Computed values

1. In4P2AsSb (space group P-42m, no. 111), Sn_Sb, 1 in every 4 substituted: DFT (PBEsol) calculated energy separation between the highest filled and lowest empty states 0.000 eV
2. MgCdGa4O8 (space group F-43m, no. 216), neutral Cd_Ga, periodic cell with 28 atoms: r2SCAN meta-GGA calculated energy separation between the highest filled and lowest empty states 0.000 eV
3. ZnGeN2 (space group P3m1), neutral Zn vacancy, 36-atom cell: DFT (PBEsol) calculated energy separation between the highest filled and lowest empty states 0.000 eV
4. ordered InP0.5As0.5 (space group R3m, no. 160), biaxial ε_∥ = +3% in (0001) ∥ {111}_cubic: RPBE calculated energy separation between the highest filled and lowest empty states 0.059 eV
5. silver copper sulfide (AgCuS) (space group Cmcm, no. 63), Zn_Cu, Zn doping level: 12.5%: SCAN calculated energy separation between the highest filled and lowest empty states 0.000 eV
6. InTe (space group P63/mmc), Pb substituting for In, under -1.2% of biaxial strain in the (0001) plane, 1 in 16: PBE+D3(BJ) (remark: doubtful: the moment doesn't fit the electron count, so bands are partly filled on this k-mesh) calculated energy separation between the highest filled and lowest empty states 0.000 eV
7. ordered Sn0.5Ge0.5S, Al_Sn in a sheet, Al doping level: 25%: HSE06@PBE calculated energy separation between the highest filled and lowest empty states 0.650 eV, net μ_spin per cell 1 Bohr magnetons, largest atomic spin magnetic moment 0.151 Bohr magnetons
8. BiSbTe2 (space group P3m1, no. 156): HSE06@PBE (remark: doubtful: the step to a band edge, which was taken from another method's bands, may not hold here) calculated energy separation between the highest filled and lowest empty states 0.115 eV
9. ordered Sn0.25Si0.75O2 (space group P2/m, no. 10), N_O (site 4 of 4), N doping level: 6.25%: HSE06@PBE calculated energy separation between the highest filled and lowest empty states 2.056 eV, net μ_spin per cell 1 Bohr magnetons, largest atomic spin magnetic moment 0.278 Bohr magnetons
10. BiSb3S2Te4 (space group Cm, no. 8), neutral V_Sb (site 2 of 3), periodic cell with 30 atoms: PBE+D3(BJ) calculated energy separation between the highest filled and lowest empty states 0.000 eV
11. Bi4Sb2STe8 (space group P-1, no. 2): DFT-LDA calculated energy separation between the highest filled and lowest empty states 0.167 eV, calculated widest gap in the density of states around E_F 0.229 eV
12. rokühnite (H4FeO2Cl2), neutral V_Cl, periodic cell with 36 atoms: PBEsol+U calculated energy separation between the highest filled and lowest empty states 1.185 eV
13. HfTe3, neutral Te vacancy (next to 4 Hf) in a sheet, 32-atom cell: r2SCAN meta-GGA calculated energy separation between the highest filled and lowest empty states 0.000 eV
14. WPCl, neutral P_Cl in a sheet, periodic cell with 36 atoms: HSE06 hybrid DFT calculated energy separation between the highest filled and lowest empty states 0.529 eV, largest atomic spin magnetic moment 0.193 Bohr magnetons
15. anti-Ruddlesden-Popper Ca4Sb2O, neutral V_O, periodic cell with 35 atoms: HSE06+D3(BJ) calculated energy separation between the highest filled and lowest empty states 0.855 eV
16. ZrTiS4 (space group P-3m1), neutral Zr vacancy, 24-atom cell: SCAN (remark: doubtful: the moment doesn't fit the electron count, so bands are partly filled on this k-mesh) calculated energy separation between the highest filled and lowest empty states 0.000 eV